Compound & Symmetry & System & Functional & Remark & Result & observed \\
\hline
YCI & C2/m & - & r2SCAN+rVV10 & - & magnetic moment 0.00 Bohr magnetons per atom & - \\
VO2F & Cc & - & DFT (r2SCAN) & - & ion-clamped dielectric constant 4.14; frequency of the lowest Γ-point optical mode 89 cm^-1; highest optical phonon frequency for q → 0 including the nonanalytic term 1029 cm^-1; average polar-mode frequency ⟨ω⟩ 173 cm^-1 & - \\
Rh2S3 & R-3c & temperature: 300 & Boltzmann equation in PET-MAD, on a structure that the potential relaxed and DFT didn't & - & mean lattice thermal conductivity κ$_L$ at 300 K (BTE, machine learning potential) 23.05 W/m-K; largest eigenvalue of the κ$_l$ tensor at 300 K (MLIP + BTE) 23.54 W/m-K; lattice thermal conductivity along the least conductive direction at 300 K (BTE, machine-learned potential) 22.05 W/m-K; max-to-min anisotropy ratio of the phonon thermal conductivity at 300 K from BTE calculations with a machine-learned force field 1.07; average isotopically pure lattice thermal conductivity at 300 K (BTE, machine-learning potential) 23.18 W/m-K; MLIP-BTE average phonon linewidth normalized by frequency at 300 K 0.5 % & - \\
Rb$_2$LiAsO$_4$ & Cmc2$_1$ & - & DFT (r2SCAN) & - & crystallographic density D$_x$ 3.93 g/cm^3; ΔE vs. competing phases -8 meV atom⁻¹; E$_{coh}$ 4.11 eV per atom & - \\
KNa$_2$As & Pmmn & - & r2SCAN+rVV10 & - & calculated band gap E$_g$ 0.53 eV & - \\
YHgPb & I4/mmm & - & DFT (r2SCAN) & - & E$_{form}$ -0.46 eV per atom & - \\
WCdRa2O6 & Fm-3m & - & hybrid DFT (HSE06) & - & magnetic moment 0.00 Bohr magnetons per atom & - \\
FrBaP & P4/nmm & - & r2SCAN+rVV10 & - & crystallographic density D$_x$ 5.11 g/cm^3; ΔE vs. competing phases 36 meV atom⁻¹ & - \\
La$_3$CuSnS$_7$ & P6$_3$ & - & r2SCAN, of the electrons alone, at long wavelengths & - & optical index n 2.606; linear birefringence 0.051 & - \\
Li$_2$NiP$_2$ & I$\bar{4}$m2 & - & DFT (r2SCAN) & - & E$_{form}$ -0.58 eV per atom & - \\
ThU$_3$B$_8$ & P6/mmm & - & DFT (r2SCAN) & the magnetic order is undecided & magnetic moment 0.00 Bohr magnetons per atom & - \\
Li$_2$RhSb & F$\bar{4}$3m & - & DFT (r2SCAN) & - & magnetic moment 0.00 Bohr magnetons per atom & - \\
MgPt(BO$_3$)$_2$ & R$\bar{3}$ & - & DFT (r2SCAN) & - & cell volume per atom 9.2 Å^3/atom & - \\
Ag$_2$HgZn & P4/mmm & - & PBEsol with the coupling to phonons & - & Sommerfeld coefficient 3.41 mJ/(mol K²) & - \\
ZnBeGe$_2$O$_6$ & C222 & - & DFT (r2SCAN) & - & cell volume per atom 13.8 Å^3/atom & - \\
Y$_5$InGe$_2$ & Cmcm & - & DFT (r2SCAN) & - & E$_{form}$ -0.79 eV per atom & - \\
Li$_3$Sn$_4$ & Im$\bar{3}$m & - & DFT (r2SCAN) & - & crystallographic density D$_x$ 5.49 g/cm^3; E$_{coh}$ 2.75 eV per atom; DOS at E$_F$ 0.347 per eV per atom & - \\
ZnBaPo2 & I4/mcm & - & r2SCAN+rVV10 & - & cell volume per atom 33.4 Å^3/atom & - \\
orthorhombic thallium bromide & - & - & HSE06 with spin-orbit coupling where it matters & - & CBM effective mass 0.33 m_e & TlBr (phase not stated): electron mass = 0.525 m_e (polaron mass, at 5 K or lower, cyclotron resonance) \\
ZnZrNI3 & Pmmn & - & DFT (r2SCAN) & - & r2SCAN high-frequency relative permittivity 5.03 & - \\
SiS$_2$ (silicon disulfide) & P4$_2$/nmc & - & hybrid DFT (HSE06) & - & calculated band gap E$_g$ 2.57 eV & - \\
NbO2Br & Ama2 & - & r2SCAN+rVV10 & - & crystallographic density D$_x$ 4.40 g/cm^3; ΔE vs. competing phases 35 meV atom⁻¹; E$_{coh}$ 5.83 eV per atom & - \\
BaAg$_2$CuTe$_3$ & C2/m & - & DFT-PBEsol & - & magnetic moment 0.00 Bohr magnetons per atom & - \\
CaHfS$_3$ (calcium hafnium sulfide) & Cmcm & - & DFT-PBEsol & - & magnetic moment 0.00 Bohr magnetons per atom & - \\
KGaI$_2$Br$_2$ & Cc & - & r2SCAN+rVV10 & - & cell volume per atom 38.7 Å^3/atom & - \\
YPaPt$_4$ & P4/mmm & - & DFT (r2SCAN) & - & cell volume per atom 19.5 Å^3/atom & - \\
Cs$_2$HfP$_2$ & Ibam & - & r2SCAN+rVV10 & - & cell volume per atom 36.6 Å^3/atom & - \\
Y$_3$AlBr$_3$ & Pm$\bar{3}$m & - & DFT (r2SCAN) & - & ρ$_{ph}$(300 K) along the best-conducting direction (r2SCAN) 29.34 μΩ cm; ρ$_{max}$/ρ$_{min}$ over crystal directions in r2SCAN 1; phonon-limited electrical resistivity at 77 K from the Ziman formula 4.82 μΩ cm; phonon-limited (1/ρ)(dρ/dT) at T = 300 K from r2SCAN 0.36 % per K; τ$_{Drude}$ (300 K, r2SCAN) 21.0 fs; plasma energy ħω_p (r2SCAN) 2.82 eV & - \\
ZrTiGeO$_6$ & P312 & - & DFT (r2SCAN) & - & calculated direct gap E$_g$^dir 3.25 eV & - \\
AlB2-type scandium diboride & - & - & linear response in r2SCAN & - & electron-phonon coupling parameter λ$_{el}$-ph 0.32 & - \\
SrHfN$_2$ & P6$_3$/mmc & - & r2SCAN+rVV10 & - & crystallographic density D$_x$ 8.69 g/cm^3; ΔE vs. competing phases -95 meV atom⁻¹; E$_{coh}$ 6.24 eV per atom & - \\
LiBaH3 & Pm-3m & - & hybrid DFT (HSE06) & - & calculated direct gap E$_g$^dir 3.65 eV & - \\